1. tetragonal ScRa2O3F [I4mm]: r2SCAN (remark: without LO-TO splitting) highest zone-center phonon frequency 494 cm⁻¹